Simulation summary

P21/m ZrS3(001) on R-3m Sb2Te3(0001) was studied in r²SCAN+rVV10, where its ideal work of separation (W_sep) equals 0.28 J/m², its minimum interfacial distance equals 3.75 Å and its interfacial dipole shift equals -0.01 eV.
Within r²SCAN+rVV10, W(110) on Li-ended LiAlO2(101) (γ-LiAlO2 structure) is found to have an interfacial spacing d of 1.89 Å.
In-doped Sc3Si5(11-20)/Si(001) interface (In on Si site) (0.56·10¹⁴ at./cm²) was studied in DFT (r2SCAN) (remark: the reference site may not be converged; an idealized interface; this method failed its lab check), where its impurity energy at the interface relative to the Si interior equals -0.95 eV and its impurity segregation energy (interface minus bulk Sc3Si5) equals 0.05 eV.
Within r²SCAN+rVV10, c-BN(100) on monoclinic SrGeO3(11-1) is found to have an ideal work of separation (W_sep) of 1.41 J/m², a minimum interfacial distance of 1.37 Å and an interfacial dipole shift of 1.23 eV.
Pnma MoO3(100) on P41212 MgAs4(100) was studied in r²SCAN+rVV10, where its ideal work of separation (W_sep) equals 0.88 J/m², its minimum interfacial distance equals 1.99 Å and its interfacial dipole shift equals 2.40 eV.
Within r²SCAN with hybrid band edges, a GaN channel with an a-P0.7Y0.3O2.2 dielectric (remark: a learned potential made the glass) is found to have a valence band offset (barrier for holes) of 2.083 eV.
a β-Ga0.5Al1.5O3/β-Ga1.25Al0.75O3 heterostructure, (001) orientation, at the in-plane lattice constant of β-Ga0.5Al1.5O3 was studied in a dielectric-dependent hybrid+SOC (remark: this method failed a lab check: barrier for holes), where its valence band offset (β-Ga0.5Al1.5O3 relative to β-Ga1.25Al0.75O3) equals -0.189 eV.
Within r²SCAN+rVV10, the matlockite-structured LaOBr(001)/Ag(001) interface is found to have an interfacial spacing d of 2.92 Å.
CsCl-type SmRh(110) on hexagonal GaN(10-10) was studied in r²SCAN+rVV10, where its minimum interfacial distance equals 2.15 Å and its interfacial dipole shift equals -0.90 eV.
Within hybrid DFT (HSE06), chalcopyrite CuInTe2(001) on a γ-AgI(100) substrate, coincidence cell 2 (remark: not checked against measurements) is found to have a valence band offset (CuInTe2 relative to AgI) of 0.56 eV and a conduction band offset (CuInTe2 relative to AgI) of -0.88 eV.
the rhombohedral perovskite-structured LaAlO3(10−10)/Ru(0001) interface was studied in r²SCAN+rVV10 (remark: this method failed a lab check: a work of adhesion's change between two substrates), where its separation work equals 1.15 J/m², its work of adhesion (capped at twice the metal surface energy) equals 1.15 J/m² and its θc equals 130 deg.
L12 VRh3(110) on top of zinc-blende AlSb(110) was studied in r²SCAN+rVV10 with HSE06 band edges (remark: this method failed a lab check: a barrier's change between two metals on one substrate), where its Schottky barrier to the conduction band equals 1.01 eV and its Schottky barrier to the valence band equals 0.55 eV.
Within r²SCAN with HSE06 band edges, NiBi2/H-terminated diamond(100) (remark: this method failed its lab check) is found to have a Schottky barrier to the conduction band of 4.90 eV and a Schottky barrier to the valence band of 0.40 eV.
Within DFT (r2SCAN), Pt3Pb/ZnO(10-10) is found to have an interface energy of 0.87 J/m².
Within r²SCAN+rVV10, tetragonal TiAlN2(001) [rock salt (100)] on hexagonal NiSb(10-10) is found to have an ideal work of separation (W_sep) of 1.43 J/m², a minimum interfacial distance of 2.81 Å and an interfacial contact potential of -3.06 eV.
Within DFT (r2SCAN), largely disordered BeIr on amorphous HfO2 with 4.5 O/nm² between them (remark: a learned potential made the glass) is found to have a work function of the separated electrode of 4.963 eV.
Within r²SCAN+rVV10, Fm-3m Ac(110) on R-3c AlF3(10-14) (remark: this method failed a lab check: work of separation) is found to have an ideal work of separation (W_sep) of 0.82 J/m².
Within a dielectric-dependent hybrid+SOC, a SrZrO3/YInO3 heterostructure, (001) orientation, at the in-plane lattice constant of SrZrO3 is found to have a valence band offset (SrZrO3 relative to YInO3) of -0.704 eV, a calculated bandgap of SrZrO3 of 5.925 eV and a calculated bandgap of YInO3 of 4.627 eV.
Within r²SCAN+rVV10, R-3m NaScO2(0001) on Fm-3m SnF3(111) is found to have an ideal work of separation (W_sep) of 1.72 J/m², a minimum interfacial distance of 2.09 Å and an interfacial dipole shift of -4.19 eV.
Within DFT (r2SCAN), a GaN channel with an a-P0.7Lu0.3O2.2 dielectric (remark: a learned potential made the glass) is found to have a volumetric mass density of the gate dielectric of 3.465 g/cm^3 and an insulator ε∞ of 2.231.
Pm-3m PbTiO3(100) on Fm-3m GeTe(100) was studied in r²SCAN+rVV10 with HSE06 band edges, where its valence band offset (PbTiO3 relative to GeTe) equals -2.07 eV and its conduction band offset (PbTiO3 relative to GeTe) equals 0.36 eV.
Within r²SCAN+rVV10, the litharge-structured SnO(001)/Pd(001) interface (remark: this method failed its lab check) is found to have a separation work of 2.30 J/m², a work of adhesion (capped at twice the metal surface energy) of 2.30 J/m² and a θc of 84 deg.
a 4H-SiC channel with an a-Ba0.7B0.3O1.15 dielectric was studied in DFT (r2SCAN) (remark: a learned potential made the glass), where its volumetric mass density of the gate dielectric equals 4.617 g/cm^3 and its insulator ε∞ equals 3.064.
Within r²SCAN+rVV10, orthorhombic Sr2Ta2O7(010) on perovskite YScO3(001) is found to have an ideal work of separation (W_sep) of 1.33 J/m², a minimum interfacial distance of 2.35 Å and an interfacial dipole shift of -1.06 eV.